Simulation summary

[r2SCAN-D4//ωB97X-D3(BJ)] gaseous Co(acac), name: (acetylacetonato)cobalt (remark: not checked against measurements): IE_v = 6.80 eV, adiabatic ionization energy = 6.61 eV, vertical electron affinity = 0.60 eV, adiabatic electron affinity E_ea = 0.59 eV